Calculated properties

Task: estimate the binary-encounter-Bethe (BEB) theory on G0W0 levels//ωB97X-D3(BJ) result for gaseous ZrF4(PH3) (name: tetrafluoro(phosphine)zirconium) (remark: not checked against measurements).
Answer: maximum total ionisation cross section by electron impact 12.8 Å² and E(σ_max) for electron-impact ionization 98 eV

Q: What does DFT (r2SCAN) give for an O atom (bonded to 3 In; 3.13 Å from the defect) at an O vacancy holding one H (charge -1; as H on metal; the missing O was bonded to 4 In; nearest metals In at 1.6 Å, In at 2.0 Å, In at 2.3 Å, In at 2.7 Å and In at 3.8 Å) in amorphous In-Ga-Zn oxide (In:Ga:Zn = 4:1:1) (remark: such values missed their lab check; a learned potential made the glass; it may ionize in a larger cell; metals trap two of the electrons, and in HSE06 such forms are almost never as stable as charge +1)?
A: The ¹⁷O NMR quadrupolar coupling parameter C_Q is 5.01 MHz and the electric-field-gradient (EFG) asymmetry η is 0.31.

Q: What does DFT (r2SCAN) give for the Cu interstitial adjacent to Si-site C in low quartz (SiO2) (charge 0, C1 symmetry, local vibrational mode: the 3rd highest of 3, in a phonon gap) (remark: its lab check passed, but had no case like this)?
A: The harmonic wavenumber is 953 1/cm and the vibrational frequency in the harmonic approximation with the defect's C labelled as ¹³C rather than ¹²C is 940 1/cm.

Task: estimate the r²SCAN on r²SCAN+rVV10 geometries result for 2H-MoSe2 (space group P63/mmc) with C replacing 2.08% of the Se atoms (6.7×10²⁰ cm⁻³) (bulk layered compound, periodic impurities in the neutral charge state, lattice vectors from r2SCAN+rVV10 before doping, SOC off) (remark: not checked against measurements).
Answer: energy shift upon doping of the lowest component of the split valence band maximum -0.141 eV, spectral weight of the lowest sublevel of the split valence band edge 79 %, shift of the second-lowest VBM sublevel (doped − undoped) 0.589 eV and spectral weight of the second-lowest sublevel of the split valence band edge 15 %

Task: estimate the DFT (r2SCAN) result for volume diffusion of tin in molybdenum (remark: this method missed its lab check).
Answer: energy penalty for substitutional occupancy by Sn relative to its most stable state there 0.00 eV and relative energy of the substitutional Sn–vacancy pair on Mo sites, referenced to the most stable Sn state there 2.40 eV

Task: estimate the rev-vdW-DF2//r²SCAN+rVV10 result for the reaction Zr(tfac)2* + 2 F* → ZrF2(tfac)2(g) (tfac = trifluoroacetylacetonate) at the added Zr atom (originally bonded to 6 F) on β-ZrF4(100) with one added ZrF4 unit (1.54 nm² cell) (remark: not checked against measurements).
Answer: energy cost of releasing the etch product from the surface into the gas phase 2.00 eV

Task: estimate the DFT (r2SCAN) result for PdSi [Pnma] (MnP-type, b < a < c, uniaxial tension along [010], all other stress components relaxed) (remark: past the first instability in r2SCAN).
Answer: min. Si-Si distance at max. stress (neighbors defined at zero strain) 3.04 Å, d_max(Si–Si) at peak stress over the neighbour pairs of the undeformed lattice 3.04 Å, minimum Pd–Si distance at maximum stress among atoms that are neighbors in the unstrained crystal 2.45 Å, longest Pd-Si distance at maximum stress among pairs that are neighbours in the undeformed lattice 2.76 Å, min. Pd-Pd distance at max. stress (neighbors defined at zero strain) 2.77 Å and d_max(Pd–Pd) at peak stress over the neighbour pairs of the undeformed lattice 2.94 Å

Task: estimate the HISS result for a dangling bond of Si3≡Si• type near the Si(001)/HfO2 interface (0.7 Å into the Si from interface 2, the lower (001) face of Si against HfO2, total charge 0, reaction: Si-Cl + H2O → Si-OH + HCl) (remark: one path at one site in one model; an end point may not be fully relaxed; the path dips below its end; not checked against measurements).
Answer: E_final − [E(isolated neutral passivated site) + E(H2O, gas)] 0.24 eV